ordered Ta₀.₂₅Nb₀.₇₅Co₂Al (Pm3̄m)
functional: MACE-MPA-0 (machine-learned potential)
GH: 66.23 GPa
E_Hill: 180.3 GPa
single-crystal elastic constant C11: 254.5 GPa
single-crystal elastic constant C12: 198.0 GPa
single-crystal elastic constant C44: 115.8 GPa
polycrystalline Poisson's ratio ν (Hill average): 0.361

RbMgCrI6 (P312)
functional: M08-HX
net magnetization: 0.33 μB/atom

Cd₄SeSnTe₄ (I4/mmm)
functional: PET-MAD-S 1.6 (machine-learned potential)
remark: without LO-TO splitting
highest optical phonon frequency at Γ: 130 cm-1

Ga₂S₂SeTeZn (P1)
functional: PBEsol
average volume per atom: 23.7 Å³/atom

Y2BiO2 (I4/mmm), +2.4% uniaxial strain along [100]
functional: OFR2
computed energy band gap: 0.00 eV
measured: unstrained Y2BiO2 (I4/mmm): band gap 0 eV (a metal, no gap)

Cu₂GeSTe₃Zn (Aem2)
functional: PET-MAD-S 1.6 (machine-learned potential)
formation energy from the elements: -0.28 eV/atom

C₅CrSi₃W (P3m1)
functional: PET-OMat-S (machine-learned potential)
min. optical phonon freq. at Γ (imag. as negative): 74.70 cm-1

Cd₅STe₆Zn₂ (Cm)
functional: PET-OMat-S+D3(BJ) (machine-learned potential)
bulk elastic modulus: 44 GPa

Ba₂GeMg₆Si₂ (Imm2)
functional: PET-OMat-S (machine-learned potential)
transverse acoustic velocity vT in polycrystalline form: 3.070 km/s
ΘD (elastic): 339.5 K

Mg₄RbSb₃ (P4/mmm)
functional: SevenNet-0 (machine-learned potential)
bulk elastic modulus: 18 GPa

CoHfSi (R3̄m), lattice parameters set to VCoSi values
functional: r²SCAN
density of states N(E) averaged over approximately EF ± 0.2 eV: 0.358 states/eV per atom
GH: 93.11 GPa
E_Hill: 253.9 GPa
single-crystal elastic constant C11: 420.9 GPa
single-crystal elastic constant C12: 259.4 GPa
single-crystal elastic constant C13: 268.8 GPa

B₂BiO₇PbSb (R3), lattice parameters set to BaBiSbB₂O₇ values
functional: HSE06
mean distance to the closest neighbouring atom: 1.667 Å
average distance from the Pb site to its 6 nearest neighbors: 2.700 Å

AlCoRuTi (Pmmm)
functional: PBEsol
formation energy from the elements: -0.69 eV/atom

SeV₃ (I4̄2m), +3% uniaxial deformation along [001]
functional: HISS
computed energy band gap: 0.00 eV

Ti3SSe5 (Cm)
functional: LDA
density of states N(E) averaged over approximately EF ± 0.2 eV: 0.294 states/eV per atom

AsCl5 (C2/m), at 1.5 GPa
functional: r2SCAN+D3(BJ)
remark: doubtful
reciprocal of the direction-averaged inverse hole effective mass: 1.368 m₀